Computed values

formula, space group, method, theoretical least direct gap [eV], theoretical band gap with spin-orbit coupling [eV]
Sr2YSbO6, P21/c, HSE06, 5.85, 5.78